GGA-PBE gives BeAl₆O₁₀ (beryllium aluminum oxide) (P2₁/c) an atomic volume of 8.9 A^3/atom.